{"compound": "Nb5W4Mo", "space_group": "P4/mmm", "method": "SevenNet-l3i5 (machine-learned potential)", "shear modulus (Hill average) [GPa]": 52.14, "Young's modulus (Hill average) [GPa]": 146.0, "elastic constant C11 [GPa]": 313.6, "elastic constant C12 [GPa]": 209.7, "elastic constant C13 [GPa]": 209.7, "elastic constant C33 [GPa]": 313.1}